Si dangling bond (backed by one Ge, one O and one Si) near the interface of HfO2/SiO2 on Si0.75Ge0.25(001) strained to Si, 0.6 Å into the Si0.75Ge0.25 from interface 1, the upper (001) face of Si0.75Ge0.25 against SiO2, total charge 0, reaction: Si-H + H′2 → Si-H′ + HH′ | r2SCAN (remark: one path at one site in one model; the same calculation in HSE06 missed its lab check) | ΔEIS relative to a lone neutral passivated DB and H2 gas 0.56 eV | energy of the final state with respect to the neutral passivated site alone and a free H2 molecule 0.22 eV
a Si dangling bond (backed by three Si) near the interface of SiO2 on Si0.75Ge0.25(001) strained to Si, 0.8 Å into the Si0.75Ge0.25 from interface 2, total charge 0, reaction: Si-H + H′2 → Si-H′ + HH′ | HSE06 (remark: one path at one site in one model; this method missed its lab check) | ΔEIS relative to a lone neutral passivated DB and H2 gas 0.32 eV | transition-state energy relative to the isolated neutral passivated site and gas-phase H2 2.78 eV | energy of the final state with respect to the neutral passivated site alone and a free H2 molecule 0.32 eV
an N dangling bond (backed by two Si) near the interface of Si4O5N2 on Si(001), 3.7 Å into the amorphous Si4O5N2 from interface 2, total charge 0, reaction: N-H + H′2 → N-H′ + HH′ | HISS (remark: one path at one site in one model; not checked against measurements) | ΔEIS relative to a lone neutral passivated DB and H2 gas -0.01 eV | transition-state energy relative to the isolated neutral passivated site and gas-phase H2 3.57 eV | energy of the final state with respect to the neutral passivated site alone and a free H2 molecule 0.14 eV
a Si dangling bond (backed by two Si and one O) near the interface of Al2O3 on Si(001), 0.6 Å into the Si from interface 1, the upper (001) face of Si against Al2O3, total charge 0, reaction: Si-H + H′2 → Si-H′ + HH′ | r2SCAN (remark: one path at one site in one model; the same calculation in HSE06 missed its lab check) | ΔEIS relative to a lone neutral passivated DB and H2 gas 0.13 eV | transition-state energy relative to the isolated neutral passivated site and gas-phase H2 2.22 eV | energy of the final state with respect to the neutral passivated site alone and a free H2 molecule 0.13 eV
near-interface N-Si2 dangling bond in the Si3N4/Si(001) system, 1.6 Å into the amorphous Si3N4 from interface 1, total charge 0, reaction: N-H + H′2 → N-H′ + HH′ | r2SCAN+rVV10 (remark: one path at one site in one model; not checked against measurements) | ΔEIS relative to a lone neutral passivated DB and H2 gas 0.50 eV | energy of the final state with respect to the neutral passivated site alone and a free H2 molecule 0.50 eV
Ge DB with Ge_2O backbonding near the GeO2/Ge(001) interface, 0.9 Å into the Ge from interface 1, total charge 0, reaction: Ge-H + H′2 → Ge-H′ + HH′ | HSE06 (remark: one path at one site in one model; an end point may not be fully relaxed; not checked against measurements) | ΔEIS relative to a lone neutral passivated DB and H2 gas 0.44 eV | energy of the final state with respect to the neutral passivated site alone and a free H2 molecule 0.25 eV
O dangling bond (backed by one Si) near the interface of SiO2 on Si(001), 3.8 Å into the amorphous SiO2 from interface 1, total charge 0, reaction: O-H + H′2 → O-H′ + HH′ | RPBE (remark: one path at one site in one model; the reactants have a lower arrangement; the same calculation in HSE06 missed its lab check) | ΔEIS relative to a lone neutral passivated DB and H2 gas 0.31 eV
near-interface N dangling bond with mixed back bonds (two Al, one Ga) for Si3N4 on polar-oriented Al0.25Ga0.75N, 0.8 Å into the Al0.25Ga0.75N from interface 2, the N face, (000-1), of Al0.25Ga0.75N against Si3N4, total charge 0, reaction: N-H + H′2 → N-H′ + HH′ | RPBE (remark: one path at one site in one model; an end point may not be fully relaxed; not checked against measurements) | ΔEIS relative to a lone neutral passivated DB and H2 gas 0.78 eV